We ran GW (G₀W₀@r²SCAN) on BeHg₃S₄ [I4̄2m] (under biaxial strain of -0.5% in the (001) plane) and found that its calculated smallest direct gap is 1.315 eV.